{"formula": "germanium diselenide", "sg": "R-3m, no. 166", "xc": "r2SCAN+rVV10", "remark": "doubtful: it relaxed to a cell whose proportions differ from the given one's by over 8%", "electronic density of states near the Fermi level (within about 0.2 eV) [states/eV per atom]": 0.291, "mean Fermi velocity ⟨v_F⟩ [10⁵ m/s]": 3.102}
{"formula": "FeB-type HfSi", "sg": "Pnma", "case": "+1.12% shear strain between [010] and [100]", "xc": "HSE12s", "electronic density of states near the Fermi level (within about 0.2 eV) [states/eV per atom]": 0.178, "elastic strain energy [meV atom⁻¹]": 1.068, "shear stress component [GPa]": 1.793}
{"formula": "TiBC", "sg": "P6_3/mmc, no. 194", "case": "cell parameters taken from ScBC", "xc": "TASK", "electronic density of states near the Fermi level (within about 0.2 eV) [states/eV per atom]": 0.522}
{"formula": "Fe2NiRu5", "sg": "I4/mmm, no. 139", "xc": "MS0", "electronic density of states near the Fermi level (within about 0.2 eV) [states/eV per atom]": 1.103}
{"formula": "TiTaInC", "sg": "P6_3mc, no. 186", "xc": "WC", "electronic density of states near the Fermi level (within about 0.2 eV) [states/eV per atom]": 0.335}
{"formula": "Mo4B2SnGe", "sg": "P-6m2, no. 187", "xc": "r2SCAN-L", "electronic density of states near the Fermi level (within about 0.2 eV) [states/eV per atom]": 0.517}
{"formula": "HfFeGa5", "sg": "P4/mmm, no. 123", "case": "-1.2% uniaxial strain parallel to [100]", "xc": "MS-B86bl", "electronic density of states near the Fermi level (within about 0.2 eV) [states/eV per atom]": 0.365, "elastic strain energy [meV atom⁻¹]": 1.164, "uniaxial stress (+ tensile, − compressive) [GPa]": -2.162}
{"formula": "Sc2MnRu2Sn", "sg": "P-3m1", "xc": "r2SCAN+rVV10", "electronic density of states near the Fermi level (within about 0.2 eV) [states/eV per atom]": 0.251, "spin polarization ratio near the Fermi energy [%]": -27.08, "largest on-site spin moment [Bohr magnetons]": 3.723}
{"formula": "CsCl-type RhIn", "sg": "Pm-3m, no. 221", "case": "ε_biax = -1% in the (001) plane", "xc": "DFT-HSE06", "electronic density of states near the Fermi level (within about 0.2 eV) [states/eV per atom]": 0.320, "mean Fermi velocity ⟨v_F⟩ [10⁵ m/s]": 6.600, "elastic strain energy [meV atom⁻¹]": -0.498, "mean biaxial stress (tension positive) [GPa]": 0.679}
{"formula": "Ba2Rh2Zn", "sg": "R-3m, no. 166", "xc": "r2SCAN+rVV10", "remark": "doubtful", "electronic density of states near the Fermi level (within about 0.2 eV) [states/eV per atom]": 0.628}
{"formula": "YZrZn2", "sg": "Amm2", "xc": "DFT-PBEsol", "electronic density of states near the Fermi level (within about 0.2 eV) [states/eV per atom]": 1.198, "mean Fermi velocity ⟨v_F⟩ [10⁵ m/s]": 2.232, "direction-averaged ω_p [eV]": 3.347, "product of resistivity and electron mean free path, averaged over directions [10⁻¹⁶ Ω m²]": 12.33}
{"formula": "MgRhCuIn", "sg": "Pmmm, no. 47", "xc": "DFT-r2SCAN", "electronic density of states near the Fermi level (within about 0.2 eV) [states/eV per atom]": 0.447, "mean Fermi velocity ⟨v_F⟩ [10⁵ m/s]": 6.112, "direction-averaged ω_p [eV]": 6.062, "product of resistivity and electron mean free path, averaged over directions [10⁻¹⁶ Ω m²]": 10.26}
{"formula": "Sn2S2SeTe", "sg": "P3m1", "case": "+0.5% uniaxial strain along [1-100]", "xc": "r2SCAN+D3(BJ)", "electronic density of states near the Fermi level (within about 0.2 eV) [states/eV per atom]": 0.182, "elastic strain energy [meV atom⁻¹]": 0.173, "uniaxial stress (+ tensile, − compressive) [GPa]": 0.371}
{"formula": "Al4N3P", "sg": "P3m1, no. 156", "case": "cell parameters taken from Ga4N3P", "xc": "DFT (LDA)", "electronic density of states near the Fermi level (within about 0.2 eV) [states/eV per atom]": 0.054}
{"formula": "Sc2NiZnSi2", "sg": "Pmm2, no. 25", "xc": "BLYP", "electronic density of states near the Fermi level (within about 0.2 eV) [states/eV per atom]": 0.538}
{"formula": "L12 Pt3Al", "case": "ε_biax = -0.8% in the (110) plane", "xc": "r2SCAN+SOC", "electronic density of states near the Fermi level (within about 0.2 eV) [states/eV per atom]": 0.606, "mean Fermi velocity ⟨v_F⟩ [10⁵ m/s]": 3.671, "elastic strain energy [meV atom⁻¹]": 2.475, "mean biaxial stress (tension positive) [GPa]": -3.394}
{"formula": "Hf2NbRu2Cu", "sg": "P4mm, no. 99", "xc": "BEEF-vdW", "electronic density of states near the Fermi level (within about 0.2 eV) [states/eV per atom]": 0.453}
{"formula": "MgTi2Pd3", "sg": "P4/mmm, no. 123", "xc": "DFT (LDA)", "electronic density of states near the Fermi level (within about 0.2 eV) [states/eV per atom]": 0.967}
{"formula": "Ca2HfZrSbP3", "sg": "Pm", "case": "-1% biaxial strain in the (001) plane", "xc": "vdW-DF3-opt2", "electronic density of states near the Fermi level (within about 0.2 eV) [states/eV per atom]": 0.188}
{"formula": "YAlC", "sg": "Cmcm, no. 63", "xc": "r2SCAN+D3(BJ)", "electronic density of states near the Fermi level (within about 0.2 eV) [states/eV per atom]": 0.121}
{"formula": "Ti3Mo3Au2", "sg": "R32, no. 155", "xc": "DFT-PBEsol", "electronic density of states near the Fermi level (within about 0.2 eV) [states/eV per atom]": 1.013, "G_Hill [GPa]": 82.39, "Hill-averaged Young's modulus [GPa]": 217.6, "elastic modulus C11 [GPa]": 319.8, "elastic modulus C12 [GPa]": 155.7, "elastic modulus C13 [GPa]": 146.9}
{"formula": "Ru2Cu", "sg": "I4/mmm, no. 139", "case": "cell parameters taken from Ru2Pt", "xc": "DFT (LDA)", "electronic density of states near the Fermi level (within about 0.2 eV) [states/eV per atom]": 0.931, "mean Fermi velocity ⟨v_F⟩ [10⁵ m/s]": 4.681}
{"formula": "ScCuSi", "sg": "P6_3/mmc, no. 194", "xc": "DFT (LDA)", "electronic density of states near the Fermi level (within about 0.2 eV) [states/eV per atom]": 0.473}
{"formula": "La2YSc", "sg": "Pmmm, no. 47", "xc": "r2SCAN+SOC", "electronic density of states near the Fermi level (within about 0.2 eV) [states/eV per atom]": 1.080, "mean Fermi velocity ⟨v_F⟩ [10⁵ m/s]": 3.290}
{"formula": "Sc3Se2S2", "sg": "C2/m, no. 12", "case": "under biaxial strain of +3% in the (001) plane, other dimensions fixed", "xc": "DFT-HSE06", "electronic density of states near the Fermi level (within about 0.2 eV) [states/eV per atom]": 0.247, "elastic strain energy [meV atom⁻¹]": 18.72, "mean biaxial stress (tension positive) [GPa]": 4.389}
{"formula": "YNi4Ge", "sg": "Cmmm, no. 65", "xc": "MS1", "electronic density of states near the Fermi level (within about 0.2 eV) [states/eV per atom]": 0.632}
{"formula": "TiZn2Si", "sg": "P4/mmm", "case": "-1% biaxial strain in the (001) plane", "xc": "SOGGA", "electronic density of states near the Fermi level (within about 0.2 eV) [states/eV per atom]": 0.306, "mean Fermi velocity ⟨v_F⟩ [10⁵ m/s]": 6.208, "elastic strain energy [meV atom⁻¹]": 2.750, "mean biaxial stress (tension positive) [GPa]": -3.003}
{"formula": "Sn3Ge4C", "sg": "P3m1, no. 156", "case": "P = 6 GPa", "xc": "DFT-PBEsol", "electronic density of states near the Fermi level (within about 0.2 eV) [states/eV per atom]": 0.134}
{"formula": "ZnPd2Cu", "sg": "Fm-3m, no. 225", "case": "ε_biax = -1.6% in the (110) plane", "xc": "r2SCAN+SOC", "electronic density of states near the Fermi level (within about 0.2 eV) [states/eV per atom]": 0.162, "mean Fermi velocity ⟨v_F⟩ [10⁵ m/s]": 10.15, "elastic strain energy [meV atom⁻¹]": 6.727, "mean biaxial stress (tension positive) [GPa]": -5.168}
{"formula": "VCr2", "sg": "C2/m, no. 12", "xc": "DFT (LDA)", "electronic density of states near the Fermi level (within about 0.2 eV) [states/eV per atom]": 0.600}
{"formula": "FeAg2Cu", "sg": "P4/mmm, no. 123", "xc": "DFT (LDA)", "electronic density of states near the Fermi level (within about 0.2 eV) [states/eV per atom]": 0.669, "mean Fermi velocity ⟨v_F⟩ [10⁵ m/s]": 4.403, "spin polarization ratio near the Fermi energy [%]": -54.67, "largest on-site spin moment [Bohr magnetons]": 2.724}
{"formula": "BaCuSn3", "sg": "I4mm, no. 107", "xc": "TM", "electronic density of states near the Fermi level (within about 0.2 eV) [states/eV per atom]": 0.258}